DFT results

FeNb₂ in No. 65 was studied in r2SCAN meta-GGA, where its shear modulus equals 52 GPa and its Young's modulus equals 141 GPa.
Within r2SCAN meta-GGA, W₃Ge₂ in No. 12 is found to have an energy of formation of 0.11 eV/atom.
Within r2SCAN+rVV10, AlY₃Sb₄ in No. 31 is found to have an energy of formation of -1.08 eV/atom.
InZnV₆ in No. 123 was studied in r2SCAN meta-GGA, where its volume equals 14.8 Å³/atom.
Within PBEsol+DMFT at 600 K with a fixed double counting, paramagnetic, Pt₂Ni₃Co in No. 123 (double counting: fixed, kelvin: 600) is found to have a paramagnet's gap by DMFT of 0.0 eV, a mass enhancement by DMFT of 2.80, an electronic heat capacity coefficient γ by DMFT, per formula unit of 91.7 mJ/(mol K²), a paramagnet's largest lasting local moment along one axis by DMFT of 1.50 μB and a largest instantaneous local moment along one axis by DMFT of 1.84 μB.
Within r2SCAN meta-GGA, VTiLaO₆ in No. 8 is found to have an energy of formation of -3.18 eV/atom.
Sn₅In₃Li₃ in No. 215 was studied in r2SCAN+rVV10, where its energy of formation equals -0.23 eV/atom.
Within r2SCAN meta-GGA, CdAg₂O₄ in No. 88 is found to have a density of 7.52 g/cm³, an energy above competing phases of -17 meV/atom and a cohesive energy of 3.05 eV/atom.
Within r2SCAN meta-GGA, Ti₈Ni₂SrNaN₁₂ in No. 12 is found to have an energy of formation of -1.38 eV/atom.
Within r2SCAN+U, V₄MgO₅ in No. 12 is found to have a shear modulus of 112 GPa and a Young's modulus of 277 GPa.
Within r2SCAN meta-GGA, Cu₂Ni₆Co₂H₅ in No. 65 is found to have an energy of formation of 0.01 eV/atom.
NiTiGe in No. 186 was studied in r2SCAN meta-GGA, where its volume equals 14.0 Å³/atom.
Within r2SCAN meta-GGA, YGeO3 in P21/c is found to have an energy of formation of -2.66 eV/atom.
Mn₃CaGe in No. 8 was studied in r2SCAN meta-GGA, where its calculated band gap equals 0.00 eV.
Within r2SCAN meta-GGA, Zn₃CaS₄ in No. 113 is found to have a volume of 20.7 Å³/atom.
Cu₂RhSc in No. 10 was studied in r2SCAN meta-GGA, where its net moment equals 0.00 μB/atom.
Within r2SCAN meta-GGA, WBeN₂ (010) in No. 58 is found to have a surface energy of 1.57 J/m2.
Within r2SCAN+rVV10, As in R-3m is found to have a shear modulus of 16 GPa and a Young's modulus of 41 GPa. Measurements on As (α-As, R-3m) find a Young's modulus of 22 GPa.
ZnFe₄V₂Si (110) in No. 123 was studied in r2SCAN meta-GGA, where its surface energy equals 2.47 J/m2.
Within r2SCAN+U, AgNiFe4F15 in P21/m is found to have an energy of formation of -2.43 eV/atom.
Ni₂FeCr in No. 123 was studied in r2SCAN meta-GGA, where its density equals 8.21 g/cm³, its energy above competing phases equals 61 meV/atom, its cohesive energy equals 4.39 eV/atom and its states at Fermi level equals 0.58 per eV per atom.
Within r2SCAN+rVV10, NiZn₃S₅ in No. 31 is found to have a largest atomic moment of 1.23 μB, a magnetisation of 0.00 T, a size of the spin polarisation at Fermi level of 0.00 % and a lead of parallel spins over the best other order of -26 meV per magnetic atom.
NiZrSe5 in P21/m was studied in r2SCAN+rVV10, where its density equals 5.82 g/cm³, its energy above competing phases equals 35 meV/atom, its cohesive energy equals 4.31 eV/atom and its states at Fermi level equals 0.23 per eV per atom.
Within r2SCAN meta-GGA, LaInO3 in C2/m is found to have an energy of formation of -2.72 eV/atom.